Calculated properties

At the PET-OMat-S (machine-learned potential) level, orthorhombic PdPtSi2 in #26 shows a frequency of the lowest Γ-point optical mode (negative values denote imaginary frequencies) of 36.57 cm^-1. At the PBE+D3(BJ) level, monoclinic InSe in #12 shows a frequency of the lowest Γ-point optical mode (negative values denote imaginary frequencies) of 51.59 cm^-1. At the Stillinger-Weber (force field) level, a 2D form of WTe2 (ε_biax = -0.5% in plane) shows a frequency of the lowest Γ-point optical mode (negative values denote imaginary frequencies) of 111.2 cm^-1. At the SevenNet-0 (machine-learned potential) level, orthorhombic TiZrPb2O6 in #25 shows a frequency of the lowest Γ-point optical mode (negative values denote imaginary frequencies) of 44.61 cm^-1. According to SevenNet-0 (machine-learned potential), tetragonal Ge2HfZrO6 in #123 has a frequency of the lowest Γ-point optical mode (negative values denote imaginary frequencies) of -294.4 cm^-1. According to LDA, a 2D form of Mo3S4Se2 (ε_biax = -1% in plane) has a frequency of the lowest Γ-point optical mode (negative values denote imaginary frequencies) of 116.5 cm^-1. At the MACE-MPA-0 (machine-learned potential) level, wurtzite BP in P63mc (+1.5% uniaxial strain along [11-20]) shows a frequency of the lowest Γ-point optical mode (negative values denote imaginary frequencies) of 193.1 cm^-1. According to GFN1-xTB (tight binding), monoclinic Si8C3Ge5 in #6 has a frequency of the lowest Γ-point optical mode (negative values denote imaginary frequencies) of -716.4 cm^-1. According to GGA-PBEsol, Hf3SnO8 in Immm (on the lattice of Ti3SnO8) has a frequency of the lowest Γ-point optical mode (negative values denote imaginary frequencies) of -162.0 cm^-1, an average ε∞ of 4.606 and a polarization-averaged long-wavelength refractive index of 2.146. At the MACE-MPA-0 (machine-learned potential) level, Hf2ZrNb3N6 in P3m1 shows a frequency of the lowest Γ-point optical mode (negative values denote imaginary frequencies) of 59.03 cm^-1. At the MACE-MPA-0 (machine-learned potential) level, D022 NbAl3 in I4/mmm (+2.25% biaxial strain in the (001) plane, other dimensions held) shows a frequency of the lowest Γ-point optical mode (negative values denote imaginary frequencies) of 167.8 cm^-1. At the SevenNet-l3i5 (machine-learned potential) level, Ba2AgSb in Fm-3m (+3% biaxial strain in the (001) plane) shows a frequency of the lowest Γ-point optical mode (negative values denote imaginary frequencies) of 49.80 cm^-1. According to AM05, cubic Cu2O in #224 has a frequency of the lowest Γ-point optical mode (negative values denote imaginary frequencies) of 55.75 cm^-1. At the LDA level, tetragonal GaIn2PAs2 in #119 shows a frequency of the lowest Γ-point optical mode (negative values denote imaginary frequencies) of 57.11 cm^-1. According to SevenNet-0 (machine-learned potential), Pd4B3 in C2/c has a frequency of the lowest Γ-point optical mode (negative values denote imaginary frequencies) of 42.52 cm^-1. According to PET-OMat-S (machine-learned potential), rhombohedral Bi in R-3m (-0.5% biaxial strain in the (0001) plane) has a frequency of the lowest Γ-point optical mode (negative values denote imaginary frequencies) of 79.37 cm^-1. At the SevenNet-l3i5 (machine-learned potential) level, monoclinic CoRuSi2 in #4 shows a frequency of the lowest Γ-point optical mode (negative values denote imaginary frequencies) of 111.3 cm^-1. At the PET-OMat-S (machine-learned potential) level, trigonal Cd2STe in #156 (+3% biaxial strain in (0001), no Poisson relaxation) shows a frequency of the lowest Γ-point optical mode (negative values denote imaginary frequencies) of 36.14 cm^-1. At the GGA-PBEsol level, cubic Al3Co in #221 (+1.5% strain applied along the [111] axis) shows a frequency of the lowest Γ-point optical mode (negative values denote imaginary frequencies) of 128.3 cm^-1. At the GGA-PBE level, AlB2-type VB2 in #191 shows a frequency of the lowest Γ-point optical mode (negative values denote imaginary frequencies) of 469.1 cm^-1. According to r2SCAN+D3(BJ), trigonal S in #152 has a frequency of the lowest Γ-point optical mode (negative values denote imaginary frequencies) of 122.8 cm^-1. According to PET-OMat-S (machine-learned potential), TiAlC2 in P4/mmm has a frequency of the lowest Γ-point optical mode (negative values denote imaginary frequencies) of 226.9 cm^-1. According to GGA-PBEsol, SnSi7 in R3 (at 6 GPa) has a frequency of the lowest Γ-point optical mode (negative values denote imaginary frequencies) of 50.01 cm^-1. At the GGA-PBE level, a 2D form of InTe (ε_biax = -2% in plane) shows a frequency of the lowest Γ-point optical mode (negative values denote imaginary frequencies) of 31.14 cm^-1. At the GGA-PBEsol level, tetragonal Al4PSb3 in #115 (under +1.5% shear between [001] and [110]) shows a frequency of the lowest Γ-point optical mode (negative values denote imaginary frequencies) of 54.13 cm^-1. At the GFN1-xTB (tight binding) level, hexagonal-diamond Ge in P63/mmc (-0.75% biaxial strain in the (0001) plane) shows a frequency of the lowest Γ-point optical mode (negative values denote imaginary frequencies) of 47.20 cm^-1. According to GGA-PBE, wurtzite BN (+2.4% strain applied along the [1-100] axis) has a frequency of the lowest Γ-point optical mode (negative values denote imaginary frequencies) of 469.1 cm^-1, an average ε∞ of 4.641 and a polarization-averaged long-wavelength refractive index of 2.154. When unstrained BN (phase not stated) is measured, the electronic permittivity is 4.5 and the refractive index is 2.117 (at 589 nm, 4-coordinate polymorph). According to GGA-PBEsol, InSn in P63/mmc (+1% biaxial strain in the (11-20) plane) has a frequency of the lowest Γ-point optical mode (negative values denote imaginary frequencies) of 74.16 cm^-1. According to GGA-PBEsol, B1 PbTe (-0.5% isotropic strain within the (001) plane) has a frequency of the lowest Γ-point optical mode (negative values denote imaginary frequencies) of 44.19 cm^-1. At the GGA-PBEsol level, AlB2-type TaB2 in P6/mmm (+1.5% biaxial strain in the (0001) plane, other dimensions held) shows a frequency of the lowest Γ-point optical mode (negative values denote imaginary frequencies) of 387.0 cm^-1. At the GGA-PBE level, a sheet of InI (+1% uniaxial strain in its plane, at right angles to a shortest lattice vector) shows a frequency of the lowest Γ-point optical mode (negative values denote imaginary frequencies) of 25.65 cm^-1. At the LDA+SOC level, tetragonal In3SbP2 in #119 (-1% isotropic strain within the (110) plane) shows a frequency of the lowest Γ-point optical mode (negative values denote imaginary frequencies) of 40.63 cm^-1.